At the rev-vdW-DF2 level, AlH3(N(CH3)3) adsorbed on Al-terminated Al3Ta(110) precovered with 7.2 Br per nm² (1.4 nm² cell) (remark: the surface itself rearranges; the layer has a lower arrangement that the search missed; may include a further rebuilding of the surface) shows a d_min(H–Al), adsorbate H to surface Al of 1.81 Å, an Al-N bond length of the adsorbed species of 2.04 Å, a C-N bond length of the adsorbed species of 1.49 Å and a r_max(Al–H), adsorbate-internal bonds of 1.72 Å.